Computed values

DFT (LDA) predicts that a neutral Y-on-Ca antisite defect (Y_Ca) in YCaSe2F in P4/nmm (30-atom supercell, referenced to the pure elements) (remark: doubtful: it includes the strain energy of another functional's geometry) has an energy of formation of -1.15 eV.
HSE06+D3 gives a sheet of GaInSe2 in Imm2 (1-layer) a calculated band gap of 2.46 eV.
DFT-HSE06 predicts that a substitutional K impurity at the Sr site (K_Sr) in Rh2SrB2N in I4/mmm (substitution level 1/5) has a density of electronic states g(E) within roughly 0.4 eV on either side of the Fermi level of 0.184 states/eV per atom.
DFT-r2SCAN gives Ni2Co2Fe in R-3m a single-crystal elastic constant C13 of 112.5 GPa, a single-crystal elastic constant C33 of 411.2 GPa, a single-crystal elastic constant C44 of 70.71 GPa, a maximum atom-resolved spin moment of 2.879 μB, a Poisson's ratio ν_H in the Hill approximation of 0.310 and a speed of sound (longitudinal, polycrystalline) of 6.128 km/s.
PET-OMat-S (machine-learned potential) predicts that Ni6Si7Ge in Pm has an atomic volume of 13.2 Å^3/atom.
MS0 gives a neutral C vacancy in ZrTiCSe in P63mc (32-atom cell, from the pure elements) (remark: doubtful: it includes the strain energy of another functional's geometry) an energy of formation of 2.94 eV.
DFT-HSE06 gives AgKC2 in P4/mmm a calculated width of the largest electronic gap close to E_F of 3.417 eV and a calculated electronic gap between occupied and empty levels of 3.417 eV.
DFT-r2SCAN gives a neutral Pt-on-Rh antisite defect (Pt_Rh) in PtRhGe in F-43m (24-atom supercell, referenced to the pure elements) an energy of formation of 0.08 eV.
HISS gives the (100) surface of YInO3 in Pnma (11.6 Å film) a calculated E_g^dir of 4.177 eV.
DFT-r2SCAN predicts that AgSbSe3 in C2/m has a density of electronic states g(E) within roughly 0.2 eV on either side of the Fermi level of 0.511 states/eV per atom.
DFT-HSE06 gives the (001) surface of SrGeN2 in P21/c (thickness t = 13.1 Å) an EA of 1.29 eV.
EV93 predicts that a neutral Zr interstitial in MgZr3Pt2PdIn2 in Cm (27-atom cell) has a density of electronic states g(E) within roughly 0.4 eV on either side of the Fermi level of 0.566 states/eV per atom.